La<sub>4</sub>GaSnGe<sub>4</sub> (P4/m) by PET-OMat-S (machine-learned potential) -> energy of formation -0.78 eV/atom
YPt<sub>2</sub>Ge<sub>2</sub> (P4/nmm), at a pressure of 6 GPa by DFT-PBEsol -> volume 17.3 Å³/atom
HfFeSi (P4/nmm) by DFT-HSE06 -> volume 14.9 Å³/atom
FeMnCo<sub>2</sub>Pt<sub>8</sub> (P-31m), using the FeMnCo<sub>2</sub>Ni<sub>8</sub> cell parameters by DFT-r2SCAN -> mean distance to the nearest neighbour 2.426 Å, mean distance from the Pt site to its 12 nearest neighbours 2.498 Å